With DFT-r2SCAN, we obtain for ScMgSn [P4/nmm] a quadrupole coupling size (Mg) of 2.60 MHz, a highest NQR line (Mg) of 0.780 MHz, a field gradient Vzz (Sn) of 9.40 ×10²¹ V/m² and a field gradient's asymmetry (Sn) of 0.00.